{"compound": "Al2O3(11-20) surface", "space_group": "R-3, no. 148", "system": "7.2 Å thick film", "method": "DFT-PBE", "electron affinity [eV]": 3.77, "experiment": "Al2O3 (amorphous): electron affinity = 3 eV"}
{"compound": "Si3N4", "system": "film with its surfaces parallel to the (0001) planes, thickness ≈ 7 Å, Sb substituted for the outermost N", "method": "DFT (LDA)", "ionization energy [eV]": 5.48}
{"compound": "Sc4In3N7", "space_group": "P-1", "system": "O substituting for N (next to 3 In and 3 Sc), 1 in 14", "method": "DFT-PBEsol", "substitution energy [eV]": -2.31}
{"compound": "LaYO3", "space_group": "P1, no. 1", "system": "neutral interstitial H atom, periodic cell with 30 atoms", "method": "DFT-PBE", "largest shift of a host atom [Å]": 0.463}
{"compound": "Ta2CN(11-20) surface", "space_group": "P3m1, no. 156", "system": "4.8 Å thick film", "method": "DFT-PBEsol", "density of states within about 0.2 eV of the Fermi level [states/eV per atom]": 0.394}
{"compound": "4H-Ge(0001) surface", "system": "13.4 Å thick hydrogen-passivated film", "method": "DFT (LDA)", "surface energy relative to the bulk and H2 molecules [J/m²]": 0.148}
{"compound": "InAuAl2P4", "space_group": "Pmm2", "system": "neutral P vacancy (next to 2 Al and 2 Au), 32-atom cell", "method": "revPBE+D3(BJ)", "density of states within about 0.4 eV of the Fermi level [states/eV per atom]": 0.251}
{"compound": "ordered Mg0.5Zn0.5O(11-20) surface", "space_group": "P3m1, no. 156", "system": "8.2 Å thick film", "method": "DFT-PBEsol", "surface energy [J/m2]": 1.24}
{"compound": "Li3Au2F5", "space_group": "Immm, no. 71", "method": "PET-MAD-S 1.6 (machine-learned potential)", "remark": "doubtful: it relaxed to a cell whose proportions differ from the given one's by over 8%", "formation energy [eV/atom]": -2.13}
{"compound": "FePdNi2", "space_group": "P4/mmm, no. 123", "method": "DFT (r2SCAN)", "density of states within about 0.4 eV of the Fermi level [states/eV per atom]": 0.659, "spin polarisation near the Fermi level [%]": -60.15, "largest spin moment on one atom [μB]": 3.308}
{"compound": "SnSiGeO6", "space_group": "P1", "method": "DFT-PBE", "static dielectric constant": 6.3}
{"compound": "Ga5AlAs6", "space_group": "R3, no. 146", "system": "neutral vacancy on the As sublattice (site 4 of 4), periodic cell with 48 atoms", "method": "DFT-PBE", "calculated widest gap near the Fermi level [eV]": 0.692, "calculated gap between filled and empty levels [eV]": 0.000}